DFT results

According to HSE, RbCs2NbO4 [#121] has a computed band gap of 4.50 eV.

At the HISS level, Ti4Al3 [#191] (+4.5% shear strain between [1-100] and [0001]) shows a computed band gap of 0.00 eV.

At the DD-RSH-CAM level, BeAgVO4 [#82] shows a computed band gap of 5.19 eV.

According to GGA-PBEsol, ordered Cd0.5Zn0.5Au [#123] has a computed band gap of 0.00 eV.

According to HSE, TiPtSi [#186] (on the lattice of TiCoSi) has a computed band gap of 0.00 eV.

According to PBEsol+DMFT, BaLaCuO4 [I4mm] (+3% biaxial strain in the (001) plane, other dimensions held) has a computed band gap of 0.00 eV.

According to r2SCANh, CsLi2Sb [#166] has a computed band gap of 1.40 eV.

According to HSE, zirconium disulfide [#61] has a computed band gap of 1.85 eV. In experiments on ZrS2 (P-3m1), the band gap is 1.82 eV.